We ran DFT-r2SCAN on WZrO4 (space group Pc, #7) (remark: doubtful: the cell and its end members may not have kept one structure) and found that its energy of mixing from ZrO2 and WO2 in the P21/c structure is 70.11 meV/atom.
When W3ZrO8 (space group P1, #1) is calculated with vdW-DF-cx (remark: doubtful: it includes the strain energy of another functional's geometry), the energy of mixing from ZrO2 and WO2 in the P21/c structure is 68.69 meV/atom.